Simulation summary

At the DFT-LDA level, a (1 0 0)-oriented surface of ScCuB (scandium copper boride) (Cmcm, No. 63) (3.4 Å film) shows an E_vac − EF of 3.40 eV.

At the DFT-LDA level, a (0 0 1)-oriented surface of MgTaGe (magnesium tantalum germanide) (P4/nmm, No. 129) (14.0 Å film) shows an E_vac − EF of 4.15 eV.